Calculated properties

Compound; Symmetry; Functional; Volumetric mass density [g/cm3]; ΔE vs. competing phases [meV per atom]; Cohesive energy [eV atom⁻¹]
strontium orthoborate; R-3c; r²SCAN; 4.26; -80; 6.26